## V2FeNi5 in Cmmm
TM results
theoretical E_gap: 0.00 eV

## nickel monoaluminide in R-3m
PBEsol+DMFT results
largest screened d-shell local moment in the paramagnetic phase: 0.043 Bohr magnetons
maximum equal-time d-shell moment: 0.960 Bohr magnetons
quasiparticle mass renormalization: 1.209